Be8 Co1 Ga1 (space group R3m) by DFT-PBEsol -> density 3.84 g/cm³, energy above competing phases 104 meV/atom, states at Fermi level 0.27 per eV per atom